First-principles data

Within RPBE on r2SCAN geometries, interstitially incorporated Ir in amorphous Ni₅₀Zr₅₀ (relaxed from the largest voids, mean over sites) (remark: not checked against measurements; a learned potential made the glass) is found to have a solution energy referenced to bulk Ir of -1.10 eV and a formation energy of the saddle-point configuration of the lowest-barrier hop, with μ_Ir = E(bulk Ir) of -0.26 eV.

Within r2SCAN on r2SCAN+rVV10 geometries, an O atom (in C3H9O3Si; bonded to H and O; accepting an H bond from O, donating an H bond to O) of the adsorbed product of the step O-SiMe3* + O3 → O-SiMe2(CH2-OOOH)* (earlier: SiMe3(NMe2) binds at O-H and loses NMe2 as HNMe2) on α-cristobalite SiO₂(101) surface with 4.9 single silanol groups per nm² (coverage 0.61 per nm²) (remark: the product may have lower forms) is found to have a Bader charge on O in the ground state of -0.63 e.

Within a mean-field microkinetic model on optB88-vdW//rev-vdW-DF2 (worse than guessing on published processes), thermal atomic layer deposition of rhodium from Rh(cod)Cp and HCOOH on the Rh(111) surface (doses: 10 Pa for 2 s then 100 Pa for 10 s, with 5 s purges, cod: 1,5-cyclooctadiene) (remark: this model missed its lab check; the model has no sink for the precursor's carbon, so any that stays limits growth; no growth of Rh, with solid C favoured; that may be false, as this functional puts deposition too far uphill) is found to have a net Rh growth per cycle at 100 °C of 0.00 atoms/nm², a net Rh growth per cycle at 200 °C of 0.00 atoms/nm², a net Rh growth per cycle at 300 °C of 0.00 atoms/nm² and a net Rh growth per cycle at 400 °C of 0.13 atoms/nm².

Within r2SCAN with semicore states, an O atom (bonded to 4 Zn at 1.94 to 1.99 Å) in amorphous In-Ga-Zn oxide (In:Ga:Zn = 3:1:2) (defect-free, quenched sample 3) (remark: such values missed their lab check; a learned potential made the glass; the sign means little, as η is near 1) is found to have a C_Q(¹⁷O) of 0.65 MHz.

Within RPBE//rev-vdW-DF2, the Ru(CH₃)Cl(CO)₃ + H → RuCl(CO)₃ + CH₄ reaction with all species adsorbed on Ru(0001) (remark: a much lower path may exist) is found to have an activation energy relative to the separately adsorbed reactants of 1.10 eV.

the gas-phase dissociative electron attachment e⁻ + PhCF3 → C7H4F3⁻ (SMILES FC(F)(F)c1[c]cccc1) + H (parent molecule: trifluoromethylbenzene) was studied in ωB97M-V//ωB97X-D3(BJ) (remark: not checked against measurements), where its thermodynamic threshold energy at 0 K equals 3.09 eV.

An O atom (bonded to 3 In and 1 Zn at 2.02 to 2.52 Å) in a-InGaZnO (In:Ga:Zn = 2:1:1) (defect-free, quenched sample 2) was studied in r2SCAN with semicore states (remark: such values missed their lab check; a learned potential made the glass), where its C_Q(¹⁷O) equals 3.28 MHz.

Within r²SCAN, interstitial nitrogen (Nᵢ) in GaN (charge 0, Cs symmetry, local vibrational mode: the 2nd highest of 4, mostly of atoms other than the defect's N) is found to have a harmonic wavenumber ν̃ of 794 1/cm and a harmonic frequency with ¹⁵N substituted for ¹⁴N at an N site 1.35 Å from the defect N atom of 771 1/cm.

a Pca2_1 ZrO₂ (011) slab in vacuum (8 cation layers) (polar axis c, with 1 × (O added as a peroxide) on each face per 38 Å² cell, faces named by its polarization as cut) was studied in r2SCAN+rVV10 (remark: not checked against measurements), where its E(parent bulk) − E(monoclinic P21/c bulk) equals 34.8 meV per cation.

The antiphase boundary on (110) in CoAl (Pm-3m) (with a shift of 1/2[1-11], after sliding sideways from the ideal structure, under 3% tensile strain along the plane's normal, counting the work against that constant stress) was studied in RPBE on r2SCAN geometries (remark: the same calculation in r2SCAN missed its lab check), where its planar fault energy equals 764 mJ/m².

a Si dangling bond (backed by three O) near the interface of SiO2 on the polar faces of 4H-SiC (4.6 Å into the amorphous SiO2 from interface 1, the Si face, (0001), of 4H-SiC against SiO2, total charge 0, reaction: Si-H + HCl → Si-Cl + H2) was studied in r2SCAN+rVV10 + transition-state theory with a kT/h prefactor (remark: one path at one site in one model; the products have a lower arrangement; not checked against measurements), where its decadic logarithm of the ZPVE-corrected rate constant of the reverse reaction in s⁻¹ at 125 °C equals -16.6 and its decadic logarithm of the ZPVE-corrected rate constant of the reverse reaction in s⁻¹ at 400 °C equals -4.3.

the elementary step CH₃OH* + * → CH₃* + OH* on tetragonal WSi₂(112) with Si termination was studied in harmonic transition-state theory on r2SCAN+rVV10//rev-vdW-DF2 (remark: the same calculation in rev-vdW-DF2 missed its lab check on barriers; a structure isn't fully relaxed), where its log₁₀ of the forward rate constant k_f (s⁻¹) at 200 °C equals 6.3, its log₁₀ of the forward rate constant k_f (s⁻¹) at 300 °C equals 7.6, its log₁₀ of the forward rate constant k_f (s⁻¹) at 400 °C equals 8.6, its log10 k_b (s⁻¹ per site, unit coverages) at 300 °C equals -14.7 and its log10 of the reactive sticking probability at 300 °C equals -1.5.

Within LC-ωPBE-D3(BJ)/SMD//B3LYP-D4, Si-Ge bond oxidation in an aqueous medium with H₂O₂ as the oxidizing agent (SiGe represented by a Si(GeH₃)₂(OH)-GeH₃ cluster) (3 further explicit waters, etchant at 1 mol/L, multistep oxidation) (remark: this method missed its lab check; the change with temperature is unreliable; ωB97M-V's barriers for Ge and SiGe are far above those from measured etch rates) is found to have a log10 k (Eyring, per bond, k in s⁻¹, 80 °C, 1 M etchant) of -5.0.

The initial uptake of bis(ethylcyclopentadienyl)ruthenium after the inhibitor 3-hexyne (100 Pa; a full layer wherever it stays) on pristine Mo(110) against a methylated amorphous SiO₂ model of SiOCH bearing 2.8 Si-CH₃ and 1.4 OH groups per nm² (precursor at 10 Pa) was studied in transition-state theory on optB88-vdW//r2SCAN+rVV10 (no better than guessing on published processes) (remark: r2SCAN+rVV10 missed its lab check on sticking probabilities; first steps on ideal surfaces, not a film's selectivity; one patch of a glass that a learned potential made; the slab may have a lower form; this approach missed its lab check on selectivity; uptake on Mo(110) is rough; uptake on SiOCH may be too high), where its log10 of the uptake selectivity for Mo(110) over SiOCH (ratio of rates) at 250 °C equals -0.3 and its log10 of the uptake selectivity for Mo(110) over SiOCH (ratio of rates) at 350 °C equals -1.1.

Within r2SCAN+rVV10, a single H adatom on bare rutile TiO2(110) (remark: may depend on the cell and k-mesh; depends on the slab's thickness) is found to have a shortest adatom–O bond length at the saddle point of the hop with the lowest activation energy of 1.14 Å, an adatom height at the transition state of the easiest hop, relative to the clean surface's outermost atom of -0.20 Å, a q_Bader(TS), lowest-barrier hop of 0.62 e and an abs(m_s) of the adatom from Hirshfeld partitioning, saddle point of the lowest-barrier hop of 0.00 μ_B.

Within ωB97M-V/SMD//B3LYP-D4, the aqueous cleavage of the Si-N bond of Si(NHSiH3)(OSiH3)(OH)-NHSiH3 (a cluster model of silicon oxynitride) by H3PO4 (3 further explicit waters, etchant at 1 mol/L, an alternative to the lowest path found, associative path) (remark: this method missed its lab check; ωB97M-V's Si-N barriers are far below those from measured etch rates) is found to have a Gibbs free energy barrier at 25 °C (largest rise from the reactants or any preceding minimum) of 49.0 kJ/mol.